{"compound": "trigonal arsenic", "space_group": "P-3m1", "method": "r2SCAN+rVV10", "mean Bader basin volume (As) [Å³]": 25.3}
{"compound": "cubic EuZn", "space_group": "Pm-3m", "method": "r2SCAN", "formation energy [eV per atom]": -0.29}
{"compound": "monoclinic PNH3F5", "space_group": "P2_1/c", "method": "r2SCAN+rVV10", "electrons per atom (filled shells, P 3p)": 0.9, "band centre from the valence band top (filled shells, P 3p) [eV]": -5.16, "electrons per atom (filled shells, N 2p)": 4.2, "band centre from the valence band top (filled shells, N 2p) [eV]": -4.07, "electrons per atom (filled shells, H 1s)": 0.4, "band centre from the valence band top (filled shells, H 1s) [eV]": -4.74}
{"compound": "orthorhombic La3Si4", "space_group": "Immm", "method": "r2SCAN", "volume [Å³ per atom]": 24.0}
{"compound": "BaMg11Au", "space_group": "C2/m", "method": "r2SCAN", "elastic constant (C44) [GPa]": 39.1, "elastic constant (C55) [GPa]": 18.2, "elastic constant (C66) [GPa]": 14.1, "elastic constant (C15) [GPa]": -0.7, "elastic constant (C25) [GPa]": -8.7, "elastic constant (C35) [GPa]": 2.5}
{"compound": "Nb3MnRu4", "space_group": "Pmmm", "method": "r2SCAN", "remark": "metallic, and in good metals electrons carry most of the heat", "bulk over shear modulus": 2.63, "longitudinal sound speed [km/s]": 5.92, "transverse sound speed [km/s]": 2.97, "mean sound speed [km/s]": 3.34, "Debye temperature [K]": 400, "minimum lattice thermal conductivity [W/(m K)]": 1.1}
{"compound": "orthorhombic LaRhH4", "space_group": "Immm", "method": "HSE06", "calculated least direct gap [eV]": 1.19, "calculated band gap with spin-orbit coupling [eV]": 1.06}
{"compound": "rhombohedral YMgZr2Ir4", "space_group": "R-3m", "method": "r2SCAN", "resistivity times mean free path along worst axis [×10⁻¹⁶ Ω m²]": 15.8, "spin polarisation of current [%]": 77}
{"compound": "Ca2Au4Zn3Ge", "space_group": "P-4m2", "method": "r2SCAN", "interband ε2 (3 eV)": 4.5, "interband ε2 (5 eV)": 5.5}
{"compound": "TbCoSi3", "space_group": "I4mm", "method": "r2SCAN", "mean interband ε2 from 800 to 2500 nm": 30}
{"compound": "monoclinic Hf4Co2AsP", "space_group": "Pm", "method": "r2SCAN", "unscreened plasma energy of free electrons [eV]": 3.44, "least unscreened plasma energy over polarisations [eV]": 2.69, "lowest plasmon [eV]": 19.20, "sunlight absorbed by an opaque piece [%]": 48, "daylight through a 10 nm film [%]": 30, "width of hyperbolic range [eV]": 0.00}
{"compound": "triclinic C7H6ClNO4S", "space_group": "P-1", "method": "HSE06", "calculated least direct gap [eV]": 3.86, "calculated band gap with spin-orbit coupling [eV]": 3.79}